Calculations on GaSn (Pm-3m) with r2SCAN yield a permittivity at 633 nm (ε1) of -51 and a permittivity at 633 nm (ε2) of 28.